Simulation summary

We ran GGA-PBEsol on Nb3Tc4Ga2 (space group I4/mmm) and found that its phonon contribution to the resistivity at room temperature along the best-conducting axis is 12.66 μΩ·cm, its resistivity anisotropy ρ_max/ρ_min is 3.52, its ρph(77 K) from Ziman's resistivity formula is 1.98 μΩ·cm, its temperature coefficient of the phonon-limited resistivity at room temperature is 0.376 % per K, its electron momentum relaxation time at room temperature (Drude model) is 18.8 fs and its PBEsol plasma energy is 3.96 eV.
When AuBSe₂ (space group Pna2₁) is calculated with HSE, the calculated E_gap is 2.43 eV.